DFT results

rev-vdW-DF2 on r²SCAN+rVV10 geometries run on a-WO₃, one N2 molecule (remark: not checked against measurements; a learned potential made the glass; its cells are open ones, with large voids; in some cells the gas only turns or shifts at the saddle, or a lower path may be missing, or the top is approximate, as no saddle converged, or what the saddle joins is unconfirmed, or counted from a lower form of the glass, or the barrier is only a lower bound for its path) finished: energy barrier for diffusion along the easiest path through the glass (highest point minus lowest-energy site, median of 3 supercells) = 0.12 eV
r²SCAN on r²SCAN+rVV10 geometries run on hydrogenated amorphous silicon carbon nitride (SiCN:H) with 21 at.% H (model composition Si₄₆N₃₂C₂₆H₂₈), one Kr atom, at one cell's bottleneck, in a ring of 10 Si, 7 C and 3 N atoms, centred 1.73 Å from the nearest atom of the undisturbed glass, closest contact Kr to H 2.34 Å (remark: not checked against measurements; the glass is a bond-switching model; counted from a lower form of the glass) finished: Ea for diffusion (highest transition state on the easiest route through the glass vs. the most stable site) = 1.40 eV